Calculated properties

Formula	Symmetry	Method	Largest spin moment on one atom [μB]
Sc5V2C7	Cmmm	PBE	0.040
Li2FeNiF6	No. 2	r²SCAN	3.680